First-principles data

rutile SnO2 in P42/mnm, interstitial Pd
functional: HSE06 hybrid DFT
nearest-neighbour Pd–O distance, charge state +4: 1.93 Å
nearest-neighbour Pd–O distance, charge state +3: 1.93 Å
nearest-neighbour Pd–O distance, charge state +2: 1.94 Å
nearest-neighbour Pd–O distance, charge state +1: 2.04 Å

alpha-OSn in #129, palladium on the tin site
functional: HSE06 hybrid DFT
remark: this charge state isn't settled
nearest-neighbour Pd–O distance, charge state -2: 2.37 Å
off-center displacement of Pd (charge state -2): 1.52 Å

α-quartz O2Si, palladium on the silicon site
functional: DD-RSH-CAM
nearest-neighbour Pd–O distance, charge state +1: 1.84 Å
off-center displacement of Pd (charge state +1): 0.23 Å
nearest-neighbour Pd–O distance, charge state 0: 1.83 Å
off-center displacement of Pd (charge state 0): 0.20 Å
nearest-neighbour Pd–O distance, charge state -1: 1.88 Å
off-center displacement of Pd (charge state -1): 0.54 Å

t-HfO2, palladium on the hafnium site
functional: HSE06 hybrid DFT
remark: this charge state isn't settled
nearest-neighbour Pd–O distance, charge state -4: 2.12 Å
off-center displacement of Pd (charge state -4): 0.96 Å

rutile O2Ti in #136, palladium at an interstitial site
functional: DD-RSH-CAM
nearest-neighbour Pd–O distance, charge state +4: 1.91 Å
nearest-neighbour Pd–O distance, charge state +3: 1.91 Å
nearest-neighbour Pd–O distance, charge state +2: 1.92 Å
nearest-neighbour Pd–O distance, charge state +1: 2.00 Å
nearest-neighbour Pd–O distance, charge state 0: 2.10 Å

wurtzite ZnO in P63mc, interstitial Pd
functional: r2SCAN meta-GGA
remark: this charge state isn't settled
nearest-neighbour Pd–O distance, charge state +2: 2.11 Å

baddeleyite (O2Zr), palladium on the zirconium site
functional: HSE06 hybrid DFT
nearest-neighbour Pd–O distance, charge state -3: 2.08 Å
off-center displacement of Pd (charge state -3): 0.78 Å
nearest-neighbour Pd–O distance, charge state -4: 1.96 Å
off-center displacement of Pd (charge state -4): 1.26 Å